Simulation summary

Formula	Case	Method	Remark	Isotropic ²⁹Si hyperfine coupling a [MHz]	Axial ²⁹Si hyperfine coupling b (A∥ = a + 2b) [MHz]
diamond cubic silicon	interstitial Si (Siᵢ), charge -1, spin 1/2, about C2v symmetry, nucleus: Si with 5 Si at 2.35 to 2.46 Å, 2.46 Å from the atom with the most spin, mean of 2 alike	PBEsol on HSE06 geometries	probably depends on the cell's size; sensitive to the k-mesh; the isotropic part lacks core polarization	9.23	0.34